Relaxed structures from a DFT study of atomic H adsorbed on Si-terminated tetragonal WSi2(112) precovered with 4.8 CH per nm²

They can include metastable forms and reference structures, such as a clean host or a free molecule. Learned potentials proposed many of the starting structures, and made any amorphous part.

A slab (C6H7Si60W24), relaxed in rev-vdW-DF2 with the first 48 atoms held:
97
Lattice="12.8777 0 0 -3.2607 9.6582 0 0 0 22.5" pbc="T T F"
Si 3.079 3.092 6
Si 9.518 3.092 6
Si -0.154 6.311 6
Si 6.285 6.311 6
Si 3.051 9.531 6
Si 9.49 9.531 6
Si 5.51 2.3 6.67
Si 11.949 2.3 6.67
Si 2.276 5.519 6.67
Si 8.715 5.519 6.67
Si -0.957 8.739 6.67
Si 5.482 8.739 6.67
W 1.479 1.485 7.322
W 7.918 1.485 7.322
W 4.685 4.705 7.322
W 11.124 4.705 7.322
W 1.451 7.924 7.322
W 7.89 7.924 7.322
Si 3.887 0.671 7.973
Si 10.326 0.671 7.973
Si 0.654 3.89 7.973
Si 7.093 3.89 7.973
Si 3.86 7.109 7.973
Si 10.299 7.109 7.973
Si 3.085 3.098 8.643
Si 9.524 3.098 8.643
Si -0.148 6.317 8.643
Si 6.29 6.317 8.643
Si 3.057 9.537 8.643
Si 9.496 9.537 8.643
W 5.493 2.283 9.294
W 11.932 2.283 9.294
W 2.26 5.503 9.294
W 8.699 5.503 9.294
W -0.973 8.722 9.294
W 5.465 8.722 9.294
Si 1.462 1.468 9.946
Si 7.901 1.468 9.946
Si 4.668 4.688 9.946
Si 11.107 4.688 9.946
Si 1.435 7.907 9.946
Si 7.874 7.907 9.946
Si 3.893 0.676 10.616
Si 10.332 0.676 10.616
Si 0.66 3.896 10.616
Si 7.099 3.896 10.616
Si 3.866 7.115 10.616
Si 10.304 7.115 10.616
W 3.091 3.115 11.268
W 9.533 3.078 11.324
W 6.285 6.302 11.302
W 3.053 9.54 11.342
W 9.488 9.531 11.29
W -0.164 6.327 11.384
Si 5.513 2.307 11.887
Si 2.258 5.523 11.944
Si 8.726 5.475 11.933
Si 5.459 8.734 11.917
Si 11.947 2.271 11.966
Si -0.993 8.757 11.954
Si 1.487 1.532 12.513
Si 7.869 7.881 12.549
Si 4.677 4.714 12.63
Si 7.908 1.514 12.703
Si 11.192 4.688 12.695
Si 1.408 7.958 12.703
W 10.364 0.64 13.189
W 3.854 0.786 13.155
W 0.713 3.845 13.161
W 7.121 3.89 13.203
W 3.861 7.132 13.202
W 10.266 7.117 13.185
Si 3.059 3.098 13.898
Si 9.485 3.13 13.919
Si 6.109 6.39 13.887
Si 9.265 9.287 13.936
Si 2.759 9.632 13.93
Si -0.195 6.596 14.089
Si 5.544 8.823 14.425
Si 5.357 2.585 14.536
Si 2.447 5.426 14.478
Si 8.837 5.525 14.452
Si -0.461 2.2 14.642
Si -1.055 9.607 14.797
C 10.597 2.115 14.987
C 0.675 5.251 14.958
C 7.105 5.353 14.995
C -1.234 7.779 15.009
C 3.826 8.644 15.005
C 0.517 0.678 15.287
H 10.187 1.829 15.963
H 5.316 2.507 16.047
H 0.353 4.976 15.968
H 6.754 5.141 16.01
H -1.624 7.381 15.957
H 3.518 8.383 16.021
H 0.103 0.233 16.213

A slab (C6H7Si60W24), relaxed in rev-vdW-DF2 with the first 48 atoms held:
97
Lattice="12.8777 0 0 -3.2607 9.6582 0 0 0 22.5" pbc="T T F"
Si 3.079 3.092 6
Si 9.518 3.092 6
Si -0.154 6.311 6
Si 6.285 6.311 6
Si 3.051 9.531 6
Si 9.49 9.531 6
Si 5.51 2.3 6.67
Si 11.949 2.3 6.67
Si 2.276 5.519 6.67
Si 8.715 5.519 6.67
Si -0.957 8.739 6.67
Si 5.482 8.739 6.67
W 1.479 1.485 7.322
W 7.918 1.485 7.322
W 4.685 4.705 7.322
W 11.124 4.705 7.322
W 1.451 7.924 7.322
W 7.89 7.924 7.322
Si 3.887 0.671 7.973
Si 10.326 0.671 7.973
Si 0.654 3.89 7.973
Si 7.093 3.89 7.973
Si 3.86 7.109 7.973
Si 10.299 7.109 7.973
Si 3.085 3.098 8.643
Si 9.524 3.098 8.643
Si -0.148 6.317 8.643
Si 6.29 6.317 8.643
Si 3.057 9.537 8.643
Si 9.496 9.537 8.643
W 5.493 2.283 9.294
W 11.932 2.283 9.294
W 2.26 5.503 9.294
W 8.699 5.503 9.294
W -0.973 8.722 9.294
W 5.465 8.722 9.294
Si 1.462 1.468 9.946
Si 7.901 1.468 9.946
Si 4.668 4.688 9.946
Si 11.107 4.688 9.946
Si 1.435 7.907 9.946
Si 7.874 7.907 9.946
Si 3.893 0.676 10.616
Si 10.332 0.676 10.616
Si 0.66 3.896 10.616
Si 7.099 3.896 10.616
Si 3.866 7.115 10.616
Si 10.304 7.115 10.616
W 3.084 3.094 11.299
W 9.529 3.098 11.313
W -0.153 6.317 11.301
W 6.29 6.314 11.316
W 3.053 9.536 11.312
W 9.497 9.54 11.312
Si 5.502 2.304 11.932
Si 11.943 2.308 11.936
Si 2.268 5.512 11.93
Si 8.704 5.525 11.935
Si -0.967 8.74 11.927
Si 5.462 8.737 11.941
Si 1.476 1.504 12.638
Si 7.913 1.508 12.642
Si 1.457 7.945 12.64
Si 7.875 7.945 12.645
Si 4.674 4.734 12.659
Si 11.124 4.732 12.652
W 3.892 0.695 13.184
W 10.33 0.7 13.192
W 0.68 3.917 13.218
W 7.107 3.911 13.181
W 3.847 7.111 13.192
W 10.298 7.144 13.192
Si 6.187 0.007 13.929
Si 2.954 3.188 13.855
Si 9.395 3.24 13.919
Si -0.282 6.474 13.883
Si 6.143 6.451 13.935
Si 9.348 9.652 13.899
Si 5.687 2.307 14.499
Si 12.075 2.338 14.494
Si 8.853 5.534 14.501
Si 5.623 8.742 14.497
Si -0.809 8.771 14.493
Si 2.494 5.583 14.741
C 3.926 2.149 14.971
C 10.33 2.119 14.998
C 7.094 5.321 14.989
C 0.672 5.405 14.967
C 3.867 8.534 15
C -2.557 8.58 14.996
H 3.537 1.937 15.971
H 9.961 1.868 15.996
H 3.107 5.024 16.008
H 6.743 5.047 15.987
H 0.267 5.162 15.955
H 3.519 8.299 16.01
H 9.955 8.339 15.997

A slab (C6H7Si60W24), relaxed in rev-vdW-DF2 with the first 48 atoms held:
97
Lattice="12.8777 0 0 -3.2607 9.6582 0 0 0 22.5" pbc="T T F"
Si 3.079 3.092 6
Si 9.518 3.092 6
Si -0.154 6.311 6
Si 6.285 6.311 6
Si 3.051 9.531 6
Si 9.49 9.531 6
Si 5.51 2.3 6.67
Si 11.949 2.3 6.67
Si 2.276 5.519 6.67
Si 8.715 5.519 6.67
Si -0.957 8.739 6.67
Si 5.482 8.739 6.67
W 1.479 1.485 7.322
W 7.918 1.485 7.322
W 4.685 4.705 7.322
W 11.124 4.705 7.322
W 1.451 7.924 7.322
W 7.89 7.924 7.322
Si 3.887 0.671 7.973
Si 10.326 0.671 7.973
Si 0.654 3.89 7.973
Si 7.093 3.89 7.973
Si 3.86 7.109 7.973
Si 10.299 7.109 7.973
Si 3.085 3.098 8.643
Si 9.524 3.098 8.643
Si -0.148 6.317 8.643
Si 6.29 6.317 8.643
Si 3.057 9.537 8.643
Si 9.496 9.537 8.643
W 5.493 2.283 9.294
W 11.932 2.283 9.294
W 2.26 5.503 9.294
W 8.699 5.503 9.294
W -0.973 8.722 9.294
W 5.465 8.722 9.294
Si 1.462 1.468 9.946
Si 7.901 1.468 9.946
Si 4.668 4.688 9.946
Si 11.107 4.688 9.946
Si 1.435 7.907 9.946
Si 7.874 7.907 9.946
Si 3.893 0.676 10.616
Si 10.332 0.676 10.616
Si 0.66 3.896 10.616
Si 7.099 3.896 10.616
Si 3.866 7.115 10.616
Si 10.304 7.115 10.616
W 3.092 3.087 11.329
W 9.525 3.105 11.296
W -0.163 6.304 11.264
W 3.045 9.53 11.274
W 9.493 9.539 11.346
W 6.288 6.325 11.377
Si 11.956 2.29 11.92
Si 2.279 5.489 11.908
Si -0.979 8.744 11.945
Si 5.485 2.287 11.987
Si 8.707 5.502 12.002
Si 5.453 8.736 11.997
Si 7.878 1.503 12.424
Si 11.136 4.766 12.529
Si 1.41 7.865 12.55
Si 1.47 1.504 12.729
Si 4.7 4.716 12.734
Si 7.886 7.939 12.688
W 3.916 0.647 13.166
W 10.294 0.758 13.184
W 0.665 3.936 13.174
W 7.118 3.857 13.166
W 3.801 7.118 13.167
W 10.335 7.105 13.188
Si 2.968 3.146 13.94
Si -0.185 6.3 13.904
Si 2.771 9.284 13.919
Si 9.138 2.755 14.033
Si 9.233 9.558 13.968
Si 6.327 6.495 14.059
Si 11.622 3.004 14.459
Si -0.765 8.67 14.464
Si 5.929 2.174 14.635
Si 2.14 5.74 14.557
Si 9.148 5.415 14.655
Si 5.351 9.433 14.758
C 4.092 2.11 14.983
C 7.332 5.261 14.991
C 5.137 7.585 14.978
C -2.523 8.56 15.006
C 6.941 0.616 15.26
C 10.072 3.839 15.259
H 3.685 1.803 15.954
H 6.947 4.985 15.98
H 4.827 7.184 15.955
H 10.026 8.282 16.012
H 2.101 5.656 16.069
H 6.526 0.182 16.192
H 9.835 3.466 16.271

A slab (C6H6Si60W24), relaxed in rev-vdW-DF2 with the first 48 atoms held:
96
Lattice="12.8777 0 0 -3.2607 9.6582 0 0 0 22.5" pbc="T T F"
Si 3.079 3.092 6
Si 9.518 3.092 6
Si -0.154 6.311 6
Si 6.285 6.311 6
Si 3.051 9.531 6
Si 9.49 9.531 6
Si 5.51 2.3 6.67
Si 11.949 2.3 6.67
Si 2.276 5.519 6.67
Si 8.715 5.519 6.67
Si -0.957 8.739 6.67
Si 5.482 8.739 6.67
W 1.479 1.485 7.322
W 7.918 1.485 7.322
W 4.685 4.705 7.322
W 11.124 4.705 7.322
W 1.451 7.924 7.322
W 7.89 7.924 7.322
Si 3.887 0.671 7.973
Si 10.326 0.671 7.973
Si 0.654 3.89 7.973
Si 7.093 3.89 7.973
Si 3.86 7.109 7.973
Si 10.299 7.109 7.973
Si 3.085 3.098 8.643
Si 9.524 3.098 8.643
Si -0.148 6.317 8.643
Si 6.29 6.317 8.643
Si 3.057 9.537 8.643
Si 9.496 9.537 8.643
W 5.493 2.283 9.294
W 11.932 2.283 9.294
W 2.26 5.503 9.294
W 8.699 5.503 9.294
W -0.973 8.722 9.294
W 5.465 8.722 9.294
Si 1.462 1.468 9.946
Si 7.901 1.468 9.946
Si 4.668 4.688 9.946
Si 11.107 4.688 9.946
Si 1.435 7.907 9.946
Si 7.874 7.907 9.946
Si 3.893 0.676 10.616
Si 10.332 0.676 10.616
Si 0.66 3.896 10.616
Si 7.099 3.896 10.616
Si 3.866 7.115 10.616
Si 10.304 7.115 10.616
W 3.091 3.111 11.273
W 9.528 3.081 11.327
W 6.287 6.293 11.311
W 3.051 9.54 11.347
W 9.486 9.532 11.289
W -0.164 6.326 11.385
Si 5.525 2.3 11.863
Si 2.258 5.52 11.947
Si 8.729 5.479 11.931
Si 5.46 8.737 11.921
Si -0.996 8.757 11.946
Si 11.947 2.27 11.961
Si 1.481 1.527 12.508
Si 7.873 7.884 12.542
Si 4.672 4.726 12.629
Si 7.928 1.51 12.702
Si 11.192 4.689 12.697
Si 1.406 7.947 12.7
W 10.365 0.644 13.189
W 3.855 0.79 13.17
W 0.711 3.846 13.168
W 7.147 3.89 13.233
W 3.862 7.133 13.205
W 10.265 7.124 13.182
Si 3.008 3.095 13.927
Si 9.523 3.162 13.925
Si 6.131 6.426 13.892
Si 9.257 9.282 13.942
Si 2.768 9.596 13.921
Si -0.195 6.59 14.088
Si 5.32 2.593 14.319
Si 5.563 8.81 14.44
Si 2.45 5.433 14.492
Si 8.869 5.543 14.483
Si -0.46 2.195 14.645
Si -1.068 9.585 14.79
C 10.597 2.108 14.991
C 0.675 5.25 14.961
C 7.126 5.387 14.995
C -1.232 7.764 15.016
C 3.837 8.637 15.011
C 0.516 0.671 15.287
H 10.181 1.821 15.964
H 0.347 4.975 15.969
H 6.762 5.142 15.996
H -1.617 7.366 15.966
H 3.523 8.366 16.023
H 0.108 0.232 16.219
